Within DFT-r2SCAN, La2NiAu in Amm2 is found to have a magnetization M of 0.0 Bohr magnetons per atom.
FeSO3 in Pnma was studied in r2SCAN+U, where its magnetization M equals 0.0 Bohr magnetons per atom.
Within DFT-r2SCAN, Co3Ni4H3 in R3 is found to have a magnetization M of 0.7 Bohr magnetons per atom.
K2SnBr6 in Pnnm was studied in r2SCAN+rVV10, where its magnetization M equals 0.0 Bohr magnetons per atom.
Within r2SCAN+rVV10, Rb3CuCl5 in P-1 (remark: the magnetic order is undecided) is found to have a magnetization M of 0.1 Bohr magnetons per atom.
Within r2SCAN+rVV10, Pb2CdO2Cl2 in C2/m is found to have a magnetization M of 0.0 Bohr magnetons per atom.
Within DFT-PBE, strontium tungstate in I41/amd is found to have a magnetization M of 0.0 Bohr magnetons per atom.
Within DFT-r2SCAN, Li2Pb2O5 in P21/m is found to have a magnetization M of 0.0 Bohr magnetons per atom.